cubic Ba2ZrTiS6 [Fm-3m] by DFT-PBEsol → bulk modulus B_0 80 GPa
orthorhombic CuBiTe [Pmn21] by SevenNet-0 (machine-learned potential) (remark: doubtful: it relaxed to a cell whose proportions differ from the given one's by over 8%) → bulk modulus B_0 47 GPa
hexagonal ZrSiC2 [P63mc] by PET-OMat-S (machine-learned potential) → bulk modulus B_0 153 GPa
orthorhombic Na4Au2PBi [Amm2] by DFT-PBEsol → bulk modulus B_0 30 GPa
tetragonal Ta3Mo5 [P-4m2] by DFT-PBEsol → bulk modulus B_0 256 GPa
tetragonal Pt8Sn [I4/mmm] by DFT-PBEsol → bulk modulus B_0 263 GPa
orthorhombic Pb3HgSeTe3 [Amm2] by PET-OMAD-S (machine-learned potential) → bulk modulus B_0 26 GPa
tetragonal Ti3Ni2Ga [P4/mmm] by DFT-HSE06 → bulk modulus B_0 147 GPa
ZrAgIn2 [P4/mmm] by DFT-HSE06 → bulk modulus B_0 94 GPa
tetragonal Hf2WIn [P4/mmm] by DFT-PBEsol → bulk modulus B_0 140 GPa
monoclinic ordered GaP0.5Sb0.5 [C2/m] by DFT-PBEsol → bulk modulus B_0 76 GPa
monoclinic NaSnH [P21/m] by DFT-PBEsol → bulk modulus B_0 21 GPa
trigonal PbCdSnTe3 [P3m1] by DFT-PBEsol → bulk modulus B_0 49 GPa
trigonal InAl2As2Sb [P3m1] by SevenNet-0 (machine-learned potential) → bulk modulus B_0 53 GPa
tetragonal Lu2CrO6 [I-42m] by PET-MAD-S 1.6 (machine-learned potential) → bulk modulus B_0 136 GPa
Mn2WSi [Ama2] by DFT-HSE06 → bulk modulus B_0 286 GPa
trigonal La3Sb2Se [P-3m1] by DFT-PBEsol → bulk modulus B_0 63 GPa
tetragonal NaLiCdSnTe4 [I-4] by vdW-DF-cx → bulk modulus B_0 23 GPa
orthorhombic AlB4N5 [Imm2] by GFN1-xTB (tight binding) → bulk modulus B_0 298 GPa
monoclinic Mg2Bi2AsP [C2] by DFT-PBEsol → bulk modulus B_0 33 GPa
Ga4P2AsSb [P3m1] by PET-OMat-S (machine-learned potential) → bulk modulus B_0 59 GPa
Ti3Co2Cu3 [P-62m] by DFT-PBEsol → bulk modulus B_0 163 GPa
FrLi3S2 [P-3m1] by BLYP+D4+SOC → bulk modulus B_0 8 GPa
tetragonal MgTaPt2 [P4/mmm] by PET-OMAD-S (machine-learned potential) → bulk modulus B_0 164 GPa
CaPdZn [Imma] by PET-OMat-S (machine-learned potential) → bulk modulus B_0 69 GPa
Ti2RuZn [P4/mmm] by PET-OMat-S (machine-learned potential) → bulk modulus B_0 145 GPa
hexagonal Mg3CuGa2Al3 [P-62m] by SevenNet-0 (machine-learned potential) → bulk modulus B_0 63 GPa
rhombohedral Ca4N2BrI [R-3m] by DFT-PBEsol → bulk modulus B_0 58 GPa
tetragonal Ti4MoCu3 [P4/mmm] by SevenNet-l3i5 (machine-learned potential) → bulk modulus B_0 127 GPa
orthorhombic Hf2N2Se [Immm] by MACE-MPA-0 (machine-learned potential) → bulk modulus B_0 104 GPa
rhombohedral ScHfN2 [R-3m] by PET-MAD-S 1.6 (machine-learned potential) → bulk modulus B_0 221 GPa
cubic Na3LuO3 [Pm-3m] by PET-OMAD-S (machine-learned potential) → bulk modulus B_0 85 GPa